Crystal	Symmetry	Method	Remark	top zone-centre optical mode [1/cm]
In4 P3 Sb1	P-43m	GGA-PBE	without LO-TO splitting	284